Simulation summary

With r²SCAN+rVV10, we obtain for Nb2Te in C2/m a calculated bandgap energy of 0.00 eV.

With DFT-r2SCAN, we obtain for the (012) facet of TmYPd in Pnma a surface energy σ of 1.23 J/m^2.

With the study of doping limits (r²SCAN, against HSE06's band edges), we obtain for zinc indate in P4122 a lowest Fermi level attainable by p-type doping, referenced to the VBM of 2.10 eV.

With DFT-r2SCAN, we obtain for Ba4O3H2 in Cmce a theoretical density of 5.25 g cm⁻³, an energy relative to competing phases of 32 meV atom⁻¹ and an energy of cohesion of 4.39 eV atom⁻¹.

Calculations on a neutral vacant Al site (VAl) in CdAlSbTe in R3m (Al-rich) with r²SCAN+rVV10 yield an E_f of 3.26 eV.

With DFT-r2SCAN, we obtain for the (001) facet of Ce2NiGa10 in I4/mmm a surface energy σ of 1.13 J/m^2.

With DFT-r2SCAN, we obtain for Ru3Pt in Pm-3m a calculated bandgap energy of 0.00 eV.

Calculations on the (100) surface of CaAl2O4 in P21 with DFT-r2SCAN yield a surface energy σ of 1.39 J/m^2.

With HSE06+D3, we obtain for CdAl4As4Se in I-4 a calculated bandgap energy of 2.33 eV.

Calculations on AuSc7Mo12O48 in P1 with DFT-r2SCAN (remark: the magnetic order is undecided) yield a magnetization M of 0.03 μB/atom.

Calculations on BiGaS3 in Ama2 with r²SCAN+rVV10 yield a theoretical density of 4.87 g cm⁻³, an energy relative to competing phases of 43 meV atom⁻¹ and an energy of cohesion of 3.55 eV atom⁻¹.

Calculations on Sr6Cu3N5 in P42mc with r²SCANh yield a calculated bandgap energy of 1.37 eV.